Calculated properties

[RPBE on rescaled r2SCAN geometries] Cu in Fm3̄m, brittle cleavage on a (111) plane containing an interstitial helium layer, helium sheet concentration 4.52/nm², equivalent to 1 in every 4 primitive planar cells, neutral supercell, split at an interlayer distance of 2.06 Å (remark: not checked against measurements; the guests' form in the crystal is probably only metastable): change in work of separation per He solute atom vs. the undoped crystal, without surface relaxation = -2.21 eV, maximum traction under rigid separation (estimated at the r2SCAN peak-traction opening) = 5.20 GPa, relative change in cohesive strength vs. the pure crystal (estimated at the r2SCAN peak-stress separation) = -70.0 %
[r2SCAN+rVV10 on r2SCAN geometries] Al in Fm-3m, cleavage through a sheet of interstitial He in the (111) plane, 3.63 He per nm² or 1 per 4 primitive cells of the plane, neutral cell, cut between atomic planes 2.30 Å apart (remark: not checked against measurements; the guests by themselves already part the crystal): change in work of separation per He solute atom vs. the undoped crystal, without surface relaxation = -2.34 eV, maximum traction under rigid separation (estimated at the r2SCAN peak-traction opening) = 3.90 GPa, relative change in cohesive strength vs. the pure crystal (estimated at the r2SCAN peak-stress separation) = -72.2 %